First-principles data

The reaction Si-N + H2O → Si-OH + H-N of one molecule with one Si-N bond in Si2N2O in non-crystalline form (for one 1.79 Å Si–N bond chosen for its low-energy transition state, attacked Si coordinated by 4 N, leaving N by 3 Si, Si–N–Si angles 93° and 156° to that bond) was studied in r²SCAN+rVV10 (remark: a learned potential made the glass), where its theoretical zone-centre energy gap of the cell prior to the molecule's arrival equals 3.60 eV, its theoretical Eg(Γ) of the cell in the reactant complex equals 3.68 eV, its theoretical HOMO–LUMO gap of the transition-state cell at Γ equals 3.68 eV and its theoretical HOMO–LUMO gap of the product cell at Γ equals 3.68 eV.